RhPdAgIn (F-43m) by DFT-PBEsol => lowest zone-centre optic mode frequency (negative when imaginary) 143.8 cm⁻¹
VCrFe2 (F-43m), Ru substituting for Fe (next to 4 Cr and 4 Fe), 12.5% Ru by DFT-r2SCAN (remark: doubtful) => electronic density of states near the Fermi level (within about 0.4 eV) 0.933 states/eV per atom, electron spin polarization in an energy window around EF 13.31 %, total spin magnetic moment of the cell 16.36 μB, maximum local spin moment 2.535 μB
WMoSn (I4/mmm) by DFT-HSE06 => electronic density of states near the Fermi level (within about 0.4 eV) 0.261 states/eV per atom
orthorhombic Sr₃CaPd₄P₄ (Pmm2) by MACE-MPA-0 (machine-learned potential) => bulk modulus K 75 GPa
tetragonal MnGaAl₂(100) slab (I4/mmm), 3.7-Å-thick slab by PET-OMat-S (machine-learned potential) => E_surf 1.21 J m-2
rhombohedral ZnCN₂ (zinc cyanamide) (R3̄m) by DFT-HSE06 (remark: doubtful) => hole effective mass (harmonic mean over directions) 0.832 m0
ordered Sb₂Se₁.₅Te₁.₅, neutral V(Te) (site 1 of 3) in a sheet, 20-atom supercell by PBE0@PBE => theoretical maximum gap around the Fermi energy 1.298 eV, theoretical ε(lowest unoccupied) − ε(highest occupied) 1.298 eV
tetragonal ZrTa₃Nb₄ (P4/mmm), neutral V(Ta) (site 2 of 3), 32-atom supercell, referenced to the pure elements by DFT-PBEsol (remark: doubtful) => E_form 2.75 eV
hexagonal Ca₂VIr₃(101̄0) slab (P6₃/mmc), 4.7-Å-thick slab by DFT-r2SCAN => electronic density of states near the Fermi level (within about 0.2 eV) 0.943 states/eV per atom
tetragonal Fr₂PtH₂(100) slab (I4/mmm), 8.8-Å-thick slab by DFT-PBEsol => ionization energy 2.19 eV
monoclinic LaSbP₂ (Cm) by r2SCAN+D3(BJ) => theoretical ε(lowest unoccupied) − ε(highest occupied) 0.000 eV
orthorhombic Ag₄CuIn (Amm2) by PET-MAD-S 1.6 (machine-learned potential) => formation enthalpy 0.07 eV atom⁻¹